Task: estimate the DFT (PBE) result for Ga6P3As2Sb (space group P3m1).
Answer: calculated occupied-unoccupied gap 0.000 eV